First-principles data

With RPBE ΔSCF on r²SCAN+rVV10 geometries, we obtain for a Ta atom (bonded to 5 F, and to Ni of the surface) of intact adsorbed TaF5 on NiSi(010) (clean surface, Pnma indexing, b = shortest axis) (coverage 0.89 per nm²) (remark: not checked against measurements; the thin slab distorts; the surface is metastable, as it has a lower form; partly dissociated, with a bond stretched by over 18%; at best metastable, as a reacted form is lower; less sure for a transition metal in a compound) a XPS chemical shift of Ta 4f7/2 vs. Ta bonded to 5 F in TaF5(g) (adsorbate-free surface work function added) of -4.76 eV.